Computed values

DFT (PBEsol) run on PbGe5C6 (P3m1) finished: density = 6.876 g/cm³, mean distance to the nearest neighbour = 1.996 Å, lattice constant a = 3.309 Å, lattice constant c = 16.36 Å, mean distance from the Ge site to its 4 nearest neighbours = 2.007 Å
DFT (PBEsol) run on Ba2CuO6W (Fm-3m) finished: density = 7.769 g/cm³, mean distance to the nearest neighbour = 2.136 Å, lattice constant a = 8.085 Å, mean distance from the Cu site to its 6 nearest neighbours = 2.110 Å